{"compound": "ZrTaC", "space_group": "C2/m", "system": "(110) surface, 9.1 Å film", "method": "SG4", "vacuum work function [eV]": 2.87}
{"compound": "Sn₃ScMg₂", "system": "film with its surfaces parallel to the (100) planes, t_film ≈ 9 Å, surface ∥ parent {110}_tet, Cd replacing the outermost Mg", "method": "HISS", "vacuum work function [eV]": 4.16}
{"compound": "CaAg2Ge2", "space_group": "I4/mmm", "system": "(100) surface, 6.4 Å film", "method": "GGA-PBEsol", "vacuum work function [eV]": 4.09}
{"compound": "TiVSn2S8", "space_group": "P2/m", "system": "sheet, 2 layers", "method": "r²SCAN", "remark": "doubtful: the cells may differ in a second way, such as a distortion that only some of them made, so their differences needn't come from the stated change", "vacuum work function [eV]": 6.25}
{"compound": "GaOsNbMg(110) surface", "space_group": "F4̄3m", "system": "t_film = 11.0 Å", "method": "r²SCAN", "vacuum work function [eV]": 4.20}
{"compound": "Ti2Pd2Ag", "space_group": "P4/mbm", "system": "(100) surface, 7.4 Å film", "method": "r2SCAN+D3(BJ)-ATM", "vacuum work function [eV]": 4.00}
{"compound": "Ga₂CuAsTe₂(100) surface", "space_group": "I4̄m2", "system": "t_film = 6.2 Å", "method": "r²SCAN", "vacuum work function [eV]": 4.70}
{"compound": "FeCa₃N₃(001) surface", "space_group": "Cmcm", "system": "t_film = 5.0 Å", "method": "GGA-PBEsol", "vacuum work function [eV]": 2.74}
{"compound": "ScVFe2", "space_group": "P4/mmm", "system": "(110) surface, 4.1 Å film", "method": "WC", "remark": "doubtful", "vacuum work function [eV]": 3.14}
{"compound": "WTi₂(110) surface", "space_group": "I4/mmm", "system": "t_film = 9.0 Å", "method": "GGA-PBEsol", "vacuum work function [eV]": 4.65}
{"compound": "Pt3Sn4", "space_group": "C2/m", "system": "(001) surface, 16.2 Å film", "method": "mBEEF", "vacuum work function [eV]": 4.65}
{"compound": "In₂PdLa₃Mg₃(101̄0) surface", "space_group": "P6̄2m", "system": "t_film = 19.8 Å", "method": "GGA-PBEsol", "vacuum work function [eV]": 3.08}
{"compound": "Pd₅Zr₃(110) surface", "space_group": "P4/mmm", "system": "t_film = 7.3 Å", "method": "GGA-PBEsol", "vacuum work function [eV]": 4.17}
{"compound": "CoRuSc₂(110) surface", "space_group": "P4/mmm", "system": "t_film = 6.6 Å", "method": "HSE", "vacuum work function [eV]": 4.12}
{"compound": "Ti₄MgO₈(001) surface", "space_group": "F4̄3m", "system": "t_film = 12.6 Å", "method": "BEEF-vdW", "remark": "doubtful: the k-mesh, or the interpolation on it, may be too coarse", "vacuum work function [eV]": 3.65}
{"compound": "Sn₂Au₃Pd₄(010) surface", "space_group": "C2/m", "system": "t_film = 4.1 Å", "method": "r2SCAN+D3(BJ)", "vacuum work function [eV]": 4.81}
{"compound": "CsReCl6", "system": "(11-20) film, about 14 Å thick (on the ordered crystal's own axes), with F for the outermost Cl", "method": "GGA-PBEsol", "vacuum work function [eV]": 5.85}
{"compound": "AgAuSc(100) surface", "space_group": "P4/nmm", "system": "t_film = 5.3 Å", "method": "HSE", "vacuum work function [eV]": 3.83}
{"compound": "Pt2Cu5", "space_group": "C2/c", "system": "(001) surface, 17.0 Å film", "method": "HSE", "vacuum work function [eV]": 4.59}
{"compound": "Hf5S8Se2", "system": "neutral Se vacancy in a sheet, 30-atom cell", "method": "HSE12s", "remark": "doubtful", "vacuum work function [eV]": 4.78}
{"compound": "InAuSb(112̄0) surface", "space_group": "P3m1", "system": "t_film = 6.1 Å", "method": "r²SCAN", "vacuum work function [eV]": 4.53}
{"compound": "CuGaAl", "space_group": "P4/nmm", "system": "(100) surface, 10.2 Å film", "method": "r²SCAN", "remark": "doubtful", "vacuum work function [eV]": 4.57}
{"compound": "Al3B2As5", "space_group": "I-4m2", "system": "(100) surface, 5.6 Å film", "method": "GGA-PBEsol", "vacuum work function [eV]": 4.81}
{"compound": "Pt₂IrMo₃(100) surface", "space_group": "P2/m", "system": "t_film = 14.6 Å", "method": "GGA-PBEsol", "vacuum work function [eV]": 5.17}
{"compound": "AlZnZr₂", "system": "film with its surfaces parallel to the (100) planes, t_film ≈ 11 Å, surface ∥ parent {110}_tet, Tl replacing the outermost Al", "method": "HSE", "vacuum work function [eV]": 3.97}
{"compound": "FeTiP(101̄0) surface", "space_group": "P6̄2m", "system": "t_film = 10.2 Å", "method": "r²SCAN", "remark": "doubtful", "vacuum work function [eV]": 3.64}
{"compound": "SnAg₆Mg₈(101̄1) surface", "space_group": "R3̄", "system": "t_film = 12.8 Å", "method": "r²SCAN", "vacuum work function [eV]": 4.02}
{"compound": "Cu₂NiTi", "system": "film with its surfaces parallel to the (010) planes, ca. 8 Å thick, in the ordered crystal's own setting, outermost Cu sites occupied by Ag", "method": "GGA-PBEsol", "vacuum work function [eV]": 4.36}
{"compound": "TiZr₂C₂(010) surface", "space_group": "C2/m", "system": "t_film = 7.0 Å", "method": "r2SCAN+SOC", "vacuum work function [eV]": 3.68}
{"compound": "VSe5", "system": "sheet", "method": "HSE", "remark": "doubtful: this k-mesh is coarse for a metal", "vacuum work function [eV]": 4.44}
{"compound": "Mn₂YPN(100) surface", "space_group": "Cmcm", "system": "t_film = 7.1 Å", "method": "r2SCAN+rVV10", "vacuum work function [eV]": 3.77}
{"compound": "Zn₈Pt₂Mn(001) surface", "space_group": "Immm", "system": "t_film = 10.5 Å", "method": "r2SCAN+rVV10", "remark": "not the ground state", "vacuum work function [eV]": 4.47}